Calculated properties

formula; space group; functional; volumetric mass density [g/cm³]; formation energy with respect to competing phases [meV per atom]; atomisation energy per atom [eV/atom]; electronic density of states at the Fermi level N(EF) [per eV per atom]
Mn1 Ni6 Zn1; P4/mmm; DFT (r2SCAN); 8.87; 14; 4.21; 0.58
Ge1 N2 Sr2; Cmce; r2SCAN+rVV10; 4.94; 8; 4.38; 0.05
As1 Ge1 W1; C2/m; DFT (r2SCAN); 10.85; 37; 4.92; 0.18
CaSn2Sb2; R-3m; r2SCAN+rVV10; 5.69; -11; 3.41; 0.06